formula & space group & theory & result \\
\hline
Zn2PaNpO8 & C2/m & DFT-r2SCAN & electron mass (along b) 37 m_e \\
orthorhombic O$_7$SbY$_3$ & Cmcm, no. 63 & DFT-r2SCAN & electron mass (along a) 0.57 m_e; electron mass (along c) 0.61 m_e; electron mass (along b) 0.63 m_e \\
RbLiZrTe3 & P21/m & r2SCAN+rVV10 & electron mass (along b) 0.30 m_e; electron mass (along a) 2.2 m_e \\
rhombohedral ordered Hf$_{0.75}$Zr$_{0.25}$S$_2$ & R$\bar{3}$m, no. 166 & r2SCAN+rVV10 & electron mass (in the ab plane) 0.48 m_e; electron mass (along c) 0.92 m_e \\
DyH2Br & R-3m & r2SCAN+rVV10 & electron mass (in the ab plane) 0.73 m_e; electron mass (along c) 0.98 m_e \\
rhombohedral B$_2$Ca$_2$MgO$_6$ & R$\bar{3}$m, no. 166 & DFT-r2SCAN & electron mass (in the ab plane) 0.79 m_e; electron mass (along c) 0.44 m_e \\
TlHgAlF6 & Imma & DFT-r2SCAN & electron mass (along b) 0.83 m_e; electron mass (along a) 2.3 m_e; electron mass (along c) 6.2 m_e \\
SrBiGaO5 & C2/c & DFT-r2SCAN & electron mass (along b) 0.38 m_e; electron mass (at 10° from the normal to the bc plane) 0.39 m_e; electron mass (at 10° from c) 0.43 m_e \\